## aluminum monophosphide [P-6m2, no. 187]
GFN1-xTB (tight binding) results
energy relative to the zinc blende structure: 330.5 meV/atom

## B4 magnesium selenide
PBEsol+D3 results
energy relative to the zinc blende structure: -5.80 meV/atom